Q: What does transition-state theory on RPBE with PBEsol's prefactor give for a lone Co ad-atom on Mo(100) (remark: the same calculation in r2SCAN+rVV10 missed its lab check on barriers; the program warned about an electronic state; functionals disagree on its spin; the prefactor is assumed, and may be tenfold off)?
A: The rate per path of exchange with a surface atom (25 °C) is 2.2e-05 s⁻¹, the rate per path of exchange with a surface atom (100 °C) is 0.063 s⁻¹, the rate per path of exchange with a surface atom (250 °C) is 550 s⁻¹ and the rate per path of exchange with a surface atom (400 °C) is 84000 s⁻¹.

Q: What does transition-state theory on r2SCAN+rVV10 give for a single Cu adatom on Ta(110) with Ag in a quarter of its top layer (remark: not checked against measurements; the added element's arrangement is assumed; the prefactor is assumed, and may be tenfold off)?
A: The rate per path of exchange with a surface atom (25 °C) is 0.019 s⁻¹, the rate per path of exchange with a surface atom (100 °C) is 12 s⁻¹, the rate per path of exchange with a surface atom (250 °C) is 20000 s⁻¹ and the rate per path of exchange with a surface atom (400 °C) is 1.2e+06 s⁻¹.

Q: What does transition-state theory on PBEsol with r2SCAN+rVV10's prefactor give for a single Mo adatom on Cu(110) under 1.5% of biaxial compression (remark: not checked against measurements; the adatom is metastable, as it's lower once it enters or rearranges the surface; functionals disagree on its spin; the prefactor is assumed, and may be tenfold off; only a scale, as the barrier is under 3 kT)?
A: The rate per path of exchange with a surface atom (250 °C) is 1.2e+11 s⁻¹ and the rate per path of exchange with a surface atom (400 °C) is 2.2e+11 s⁻¹.

Q: What does transition-state theory on r2SCAN+rVV10 give for a single Cu adatom on Al(110) (remark: this method missed its lab check on barriers; the adatom is metastable, as it's lower once it enters or rearranges the surface; the prefactor is assumed, and may be tenfold off)?
A: The rate per path of exchange with a surface atom (25 °C) is 16000 s⁻¹, the rate per path of exchange with a surface atom (100 °C) is 760000 s⁻¹, the rate per path of exchange with a surface atom (250 °C) is 6.3e+07 s⁻¹ and the rate per path of exchange with a surface atom (400 °C) is 7.2e+08 s⁻¹.

Task: estimate the transition-state theory on RPBE result for a single Mo adatom on Co(0001) with Ag in a quarter of its top layer (remark: not checked against measurements; functionals disagree on its spin; the added element's arrangement is assumed; the prefactor is assumed, and may be tenfold off).
Answer: rate per path of exchange with a surface atom (25 °C) 0.00023 s⁻¹, rate per path of exchange with a surface atom (100 °C) 0.47 s⁻¹, rate per path of exchange with a surface atom (250 °C) 2800 s⁻¹ and rate per path of exchange with a surface atom (400 °C) 340000 s⁻¹

Task: estimate the transition-state theory on PBEsol result for a single Rh adatom on two layers of pseudomorphic Co on Rh(111) (remark: not checked against measurements; it's partly embedded in the top layer; the added element's arrangement is assumed; the prefactor is assumed, and may be tenfold off).
Answer: rate per path of exchange with a surface atom (25 °C) 16000 s⁻¹, rate per path of exchange with a surface atom (100 °C) 1.1e+06 s⁻¹, rate per path of exchange with a surface atom (250 °C) 1.4e+08 s⁻¹ and rate per path of exchange with a surface atom (400 °C) 2.2e+09 s⁻¹

Task: estimate the transition-state theory on PBEsol with r2SCAN+rVV10's prefactor result for a single Mo adatom on W(110) with Pb in a quarter of its top layer (remark: not checked against measurements; the adatom is metastable, as it's lower once it enters or rearranges the surface; the added element's arrangement is assumed; the prefactor is assumed, and may be tenfold off).
Answer: rate per path of exchange with a surface atom (25 °C) 3.5e-17 s⁻¹, rate per path of exchange with a surface atom (100 °C) 2.8e-11 s⁻¹, rate per path of exchange with a surface atom (250 °C) 0.00015 s⁻¹ and rate per path of exchange with a surface atom (400 °C) 0.79 s⁻¹

Task: estimate the transition-state theory on PBEsol result for a single W adatom on Ru(0001) with Si in a quarter of its top layer (remark: not checked against measurements; the added element's arrangement is assumed; the prefactor is assumed, and may be tenfold off).
Answer: rate per path of exchange with a surface atom (25 °C) 0.12 s⁻¹, rate per path of exchange with a surface atom (100 °C) 57 s⁻¹, rate per path of exchange with a surface atom (250 °C) 63000 s⁻¹ and rate per path of exchange with a surface atom (400 °C) 3.1e+06 s⁻¹

Q: What does transition-state theory on PBEsol with r2SCAN+rVV10's prefactor give for an Ir self-adatom on Ir(100) (remark: the same calculation in r2SCAN+rVV10 missed its lab check on barriers; the prefactor is assumed, and may be tenfold off)?
A: The rate per path of exchange with a surface atom (25 °C) is 2.1 s⁻¹, the rate per path of exchange with a surface atom (100 °C) is 550 s⁻¹, the rate per path of exchange with a surface atom (250 °C) is 300000 s⁻¹ and the rate per path of exchange with a surface atom (400 °C) is 1e+07 s⁻¹.